First-principles data

- Ca2ZnCdAsP in Pm: HSE energy of mixing from Ca2ZnCdP2 and Ca2ZnCdAs2 in the P2/m structure 3.236 meV/atom